Simulation summary

Crystal	Symmetry	Case	Method	Remark	Result
hexagonal Ta3Co3Ge2Si	P-62m	-	SevenNet-l3i5 (machine-learned potential)	-	C44 92.14 GPa; highest zone-center phonon frequency of the computed cell 413.7 1/cm
monoclinic TiMo2VTe8	Pm	2D form, 1-layer slab	LDA	-	cleaving energy 0.38 J m⁻²
Mn2Co	Fmmm	(001) surface, 6.0 Å film	PBEsol	-	density of states within about 0.2 eV of the Fermi energy 2.128 states/eV per atom; spin polarization near EF 19.49 %; largest local magnetic moment (spin contribution) 1.726 μ_B
ZrS2	Pnma	-	r²SCAN+D3(BJ)-ATM	doubtful	hole eff. mass (directional harmonic avg.) 0.633 m_e
Hg3SeTe2	P3m1	(11-20) surface, 4.5 Å film	PBEsol	-	VBM depth below vacuum 5.12 eV
CdZn5S5O	P3m1	-	LDA	doubtful: the cell and its end members may not have kept one structure	CdZn5O6–CdZn5S6 mixing energy (P3m1 endmembers as reference) 72.16 meV per atom
hexagonal Ti2Mo2C3Si	P63/mmc	Hf_{Mo} center, 25% Hf doping	PBE	-	unit-cell parameter a 3.101 angstrom; c 22.94 angstrom; ⟨dNN⟩ (dopant site, 6-fold coordination) 2.278 angstrom; lattice volume change on a per-atom basis 2.267 %
monoclinic As2S3 (arsenious sulfide)	P21/c	-	PBE+D3(BJ)	-	mean layer spacing 4.692 angstrom
monoclinic Hf3C2N	C2/m	Ta_{Hf} center (site 1 of 2), site fraction 1/15	PBE	doubtful: it includes the strain energy of another functional's geometry	substitution energy 0.95 eV
SnSiO4	P-421m	neutral Si vacancy, 24-atom cell, from the pure elements	SevenNet-l3i5 (machine-learned potential)	-	formation energy 12.91 eV
trigonal ordered InP0.25As0.5Sb0.25	P3m1	neutral As_{Sb} center, pure-element reservoirs, 32-atom supercell	SevenNet-0 (machine-learned potential)	-	formation energy -0.32 eV
Te (tellurium)	-	(0001)-cut slab, with a thickness of about 8 Å	PBE	-	calculated E_gap 0.00 eV
monoclinic Sb3GaSe4Te2	Cm	-	r²SCAN+D3(BJ)	-	average nearest-neighbor distance around Se (CN = 3) 2.796 angstrom
C40 niobium disilicide	-	(0001) surface plane, 4.4 Å slab	r²SCAN	-	density of states within about 0.2 eV of the Fermi energy 0.553 states/eV per atom
rhombohedral ordered Ge1.5Si1.5N4	R-3m	neutral Li_{i} center, simulation box of 28 atoms	PBE	-	calculated largest gap near EF 1.468 eV; calculated highest occupied to lowest unoccupied eigenvalue gap 0.000 eV
CdSe	Fm-3m	(110) surface, 8.0 Å film	PET-OMAD-S (machine-learned potential)	-	specific surface energy 0.53 J m⁻²